Within DFT (r2SCAN), Pbcn-phase HfO$_2$ with Al and Nb substituting 6.25% and 6.25% of the cations, respectively (in-plane cell vectors of the polar phase's (001) plane scaled by 0% biaxial strain, own orientation of lowest energy, one special quasi-random Hf$_{28}$Al$_2$Nb$_2$O$_{64}$ cell) (remark: not checked against measurements) is found to have a short lattice constant of the pseudocubic cell of 4.991 Å, a pseudocubic lattice parameter b$_{pc}$, with a$_{pc}$ ≤ b$_{pc}$ ≤ c$_{pc}$ of 5.257 Å and a longest edge of the pseudocubic cell of 5.590 Å.
Within r2SCAN with semicore states, an In atom (bonded to 6 O at 2.07 to 2.28 Å) in amorphous In-Ga-Zn-O (In:Ga:Zn = 1:1:2) (defect-free, melt-quenched sample 7) (remark: such values missed their lab check, which had only other elements; a learned potential made the glass) is found to have a ¹¹⁵In NMR quadrupolar coupling parameter C_Q of 188 MHz.